Computed values

With r²SCAN, we obtain for NaCuHgGeSSe3 (P1) a formation energy of -0.50 eV/atom.
With HSE, we obtain for Ba2PbSrO4 (P4/mmm) (remark: doubtful: the cell and its end members may not have kept one structure) a mixing enthalpy with respect to Pm-3m Ba3SrO4 and Pm-3m Pb3SrO4 of -14.05 meV atom⁻¹.